First-principles data

At the GGA-PBEsol level, a Mo atom occupying a Fe lattice site (site 2 of 5) in Ni3PdFe5Mn in P4mm (doped with 10% molybdenum) (remark: doubtful) shows an electronic density of states near the Fermi level (within about 0.4 eV) of 0.959 states/eV per atom, a spin polarization near the Fermi level of -16.81 %, a net spin magnetisation per cell of 19.89 μB and a largest single-site spin moment (m_max) of 2.725 μB.

According to r²SCAN, a neutral Zr-on-Bi antisite in Zr6RuBi2 in P31m (27-atom cell, from the pure elements) has a defect formation enthalpy ΔH_f of 2.0 eV.

At the PET-OMat-S (machine-learned potential) level, SrFeRuO6 in P312 shows a mean atomic volume of 14 A^3/atom.

According to BEEF-vdW, an In atom occupying a Sn lattice site in SnRh2RuSc4 in R-3m (1 out of 4) has an electronic density of states near the Fermi level (within about 0.4 eV) of 0.541 states/eV per atom.

At the r²SCAN level, Au substituting for Zn in Ti5ZnGa2 in C2/m (1 in 4) shows a lattice parameter along the a axis of 5.662 Å, a b lattice parameter of 5.662 Å, a lattice constant c of 8.413 Å, a doped-site bond distance d_avg, averaged over the 12 nearest neighbours of 2.876 Å and a relative change in mean atomic volume of 0.519 %.

According to PET-MAD-S 1.6 (machine-learned potential), a (11-20)-oriented PbLi2F6 surface in P-31m (d_slab = 7.6 Å) has a surface energy γ of 0.9 J/m2.

According to DFT-LDA, a Hg atom occupying an Al lattice site in L12 Al3Ti in Pm-3m (1 out of 24) (remark: doubtful: it includes the strain energy of another functional's geometry) has a substitution energy E_sub of 0.2 eV.

According to HSE, a (100)-oriented Sn2CdBeAs4 surface in I-4 (d_slab = 8.7 Å) has a calculated min. direct gap of 1.157 eV.

According to r²SCAN+rVV10, a (010)-oriented BiMnS2Cl surface in Pnma (d_slab = 7.7 Å) (remark: not the ground state) has a total magnetic moment per atom of 1.0 μB/atom.

At the r²SCAN level, RuFeBe2Si2 in Amm2 shows a ΔH_mix relative to BeRuSi (I4mm) and BeFeSi (I4mm) of 32.71 meV atom⁻¹.

At the PBEsol+DMFT level, anti-CdI2-type Ti2O in P-3m1 shows a largest local d moment surviving at long times in the paramagnet of 0.060 μB and a largest instantaneous d-shell moment m_inst of 1.576 μB.

At the optPBE-vdW level, AgPdV2 in C2/m shows a mean atomic volume of 15 A^3/atom.

According to r²SCAN+rVV10, a (001)-oriented NiPdY4 surface in C2/c (d_slab = 7.7 Å) has a vacuum work function of 3.2 eV.

At the r²SCAN level, the (100) surface of UFe2Si2 in I4/mmm (3.9 Å film) (remark: doubtful) shows a total magnetic moment per atom of 0.1 μB/atom.

At the evGW0@r²SCAN level, triclinic CaGe2O5 shows a median optical transition energy E_med of 12.62 eV.

At the HSE level, a (100)-oriented InAg2Au6 surface in C2/m (d_slab = 8.7 Å) shows a calculated band gap of 0.0 eV.

According to HSE, a (100)-oriented AlPt2Sc3 surface in Immm (d_slab = 3.5 Å) has a vacuum work function of 3.0 eV.

At the GGA-PBEsol level, a neutral In-site vacancy (site 2 of 2) in ordered In0.75Ga0.25Sb in I-42m (40-atom supercell, elemental reference states) (remark: doubtful) shows a defect formation enthalpy ΔH_f of 2.0 eV.

At the r²SCAN+rVV10 level, a H atom occupying an O lattice site (next to 2 Zr) in TiZrPb2O6 in Cm (1 out of 18) (remark: doubtful: it includes the strain energy of another functional's geometry) shows a substitution energy E_sub of 4.9 eV.

At the TASK level, a (11-20)-oriented PdYAs surface in P63mc (d_slab = 4.3 Å) shows a VBM depth below vacuum of 4.1 eV.

According to TASK, ordered Hf0.5Ti0.5S2 in P21 has a calculated min. direct gap of 1.137 eV.

At the HSE level, Pt5Cr in Cmmm (remark: doubtful: it includes the strain energy of another functional's geometry) shows a heat of formation of -0.3 eV atom⁻¹.

According to GGA-PBEsol, GaIr3Ni3Fe5 in C2 has a heat of formation of -0.1 eV atom⁻¹.

According to DFT-LDA, a (100)-oriented Sc2YN3 surface in P21/m (d_slab = 16.9 Å) has an E_vac − E_CBM of 3.0 eV.